DFT results

Q: What does DFT (r2SCAN) give for Li4Zn3S5 [R3m]?
A: The volumetric mass density is 3.13 g/cm³, the energy relative to competing phases is 46 meV atom⁻¹ and the E_coh per atom is 3.33 eV per atom.

Q: What does DFT (r2SCAN) give for Ag2Hg2SiSeS4 [P21]?
A: The volumetric mass density is 5.98 g/cm³, the energy relative to competing phases is 16 meV atom⁻¹ and the E_coh per atom is 2.93 eV per atom.

Q: What does DFT (r2SCAN) give for Mg7Nb18O36 [Pm]?
A: The volumetric mass density is 5.65 g/cm³, the energy relative to competing phases is 77 meV atom⁻¹ and the E_coh per atom is 6.45 eV per atom.

Task: estimate the r2SCAN+rVV10 result for AgHg2BS4 [Pmn21].
Answer: volumetric mass density 6.57 g/cm³, energy relative to competing phases 22 meV atom⁻¹ and E_coh per atom 3.19 eV per atom

Q: What does r2SCAN+rVV10 give for MgAl3As3Te [P3m1]?
A: The volumetric mass density is 3.82 g/cm³ and the E_coh per atom is 3.72 eV per atom.

Q: What does r2SCAN+D4 give for Pt2GaGeSe8 [C2/m]?
A: The volumetric mass density is 7.62 g/cm³, the energy relative to competing phases is 53 meV atom⁻¹ and the DOS at the Fermi level is 0.33 per eV per atom.

Q: What does r2SCAN+rVV10 give for NaGaOS [Cmcm]?
A: The volumetric mass density is 3.56 g/cm³ and the E_coh per atom is 4.08 eV per atom.

Task: estimate the DFT (r2SCAN) result for IrO2H [R-3m].
Answer: volumetric mass density 9.94 g/cm³, energy relative to competing phases 153 meV atom⁻¹ and E_coh per atom 4.56 eV per atom

Task: estimate the r2SCAN+rVV10 result for Rb3As2Cl9 [P-3m1].
Answer: volumetric mass density 3.11 g/cm³, energy relative to competing phases -35 meV atom⁻¹ and E_coh per atom 3.01 eV per atom

Task: estimate the r2SCAN+rVV10 result for Ta3Mo3S2 [P4mm] (no spin).
Answer: volumetric mass density 11.23 g/cm³, E_coh per atom 6.62 eV per atom and DOS at the Fermi level 0.578 per eV per atom

Q: What does DFT (r2SCAN) give for HfZrCN [P4/nmm]?
A: The volumetric mass density is 9.98 g/cm³, the energy relative to competing phases is 7 meV atom⁻¹, the E_coh per atom is 7.68 eV per atom and the DOS at the Fermi level is 0.17 per eV per atom.

Q: What does DFT (r2SCAN) give for SrPb5Cu2S7 [P1]?
A: The volumetric mass density is 6.66 g/cm³, the energy relative to competing phases is 34 meV atom⁻¹ and the E_coh per atom is 3.73 eV per atom.

Task: estimate the DFT (r2SCAN) result for CaY2O2 [I4/mmm].
Answer: volumetric mass density 3.15 g/cm³, E_coh per atom 5.71 eV per atom and DOS at the Fermi level 0.57 per eV per atom

Task: estimate the DFT (r2SCAN) result for Li2Mg2HfO5 [C2/m].
Answer: volumetric mass density 5.48 g/cm³, energy relative to competing phases 17 meV atom⁻¹ and E_coh per atom 5.69 eV per atom

Q: What does r2SCAN+rVV10 give for HgBe2Te3 [I-4m2]?
A: The volumetric mass density is 6.37 g/cm³ and the E_coh per atom is 2.98 eV per atom.

Task: estimate the DFT (r2SCAN) result for Y2AlSiO5N [C2].
Answer: volumetric mass density 4.20 g/cm³, energy relative to competing phases 40 meV atom⁻¹ and E_coh per atom 6.77 eV per atom